Calculated properties

We ran HSE06+D3(BJ)//r2SCAN+rVV10 on an isolated W adatom on the clean p(2×2) buckled-dimer Si(100) surface (remark: the same calculation in r2SCAN+rVV10 missed its lab check on metal adatoms; it lies within the top layers, so is no ordinary adatom; D3's coefficients switch near this geometry) and found that its E_ads (vs. isolated atom, negative = bound) is -5.561 eV.

We ran RPBE on an isolated Pt adatom on Ir(111) (remark: the same calculation in r2SCAN+rVV10 missed its lab check on metal adatoms) and found that its E_ads (vs. isolated atom, negative = bound) is -4.222 eV.